Simulation summary

Calculations on the Σ3 asymmetric tilt GB in fcc Cu, (55$\bar{1}$) plane of one grain facing (117) of the other, tilt axis [1$\bar{1}$0] with PBEsol (remark: the same calculation in r2SCAN missed its lab check) yield a grain boundary energy of 0.574 J/m².